At the r2SCAN+SOC level, the (11-20) surface of HfV3C4 in R-3m (7.5 Å film) (remark: doubtful: it includes the strain energy of another functional's geometry) shows a surface energy per unit area of 3.10 J/m2.

At the r2SCAN level, the (100) surface plane of orthorhombic SrSbO$_2$Cl in Cmcm (11.3 Å thick film) shows a surface energy per unit area of 0.86 J/m2.

At the PBEsol level, the (001) surface of RuIr in Pmma (4.7 Å film) shows a surface energy per unit area of 2.97 J/m2.

At the PBEsol level, the (100) surface plane of orthorhombic Au$_5$Ag$_2$Al in Pbam (8.4 Å thick film) shows a surface energy per unit area of 1.15 J/m2.

At the PET-MAD-S 1.6 (machine-learned potential) level, the (010) surface plane of orthorhombic Ba$_3$Ge$_4$ in Immm (10.0 Å thick film) shows a surface energy per unit area of 0.86 J/m2.

At the LDA level, the (010) surface plane of orthorhombic AgAlS$_2$ (silver aluminium sulfide) in Pna2$_1$ (11.8 Å thick film) (remark: doubtful: it includes the strain energy of another functional's geometry) shows a surface energy per unit area of 0.58 J/m2.

According to HISS, the (100) surface plane of tetragonal SrCd$_2$Ge$_2$ in I4/mmm (4.5 Å thick film) (remark: doubtful: it includes the strain energy of another functional's geometry) has a surface energy per unit area of 0.71 J/m2.

According to PET-OMat-S (machine-learned potential), the (10$\bar{1}$0) surface plane of trigonal Zr$_2$Pd$_4$ZnAl in P$\bar{3}$m1 (7.4 Å thick film) has a surface energy per unit area of 1.82 J/m2.